aluminium nitride, Tc on the Al site, charge -1, spin 5/2, about C3v symmetry, nucleus: Al with 4 N at 1.84 to 1.90 Å, 3.15 Å from the atom with the most spin, mean of 3 alike by hybrid DFT (HSE06) → quadrupole coupling eQVzz/h of ²⁷Al -2.66 MHz, field-gradient asymmetry η 0.63, net spin on the atom (in its Voronoi cell) 0.014 electrons, net s spin on the atom (in its PAW sphere) 0.002 electrons, net p spin on the atom (in its PAW sphere) 0.002 electrons, net d spin on the atom (in its PAW sphere) 0.004 electrons
alpha-Al2O3 (R-3c), Ca on Al's site next to Ga on Al's site, charge 0, spin 1/2, about C1 symmetry, nucleus: Al with 6 O at 1.85 to 1.97 Å, 1.87 Å from the atom with the most spin by DD-PBE0 on HSE06 geometries → quadrupole coupling eQVzz/h of ²⁷Al -1.47 MHz, net spin on the atom (in its Voronoi cell) -0.005 electrons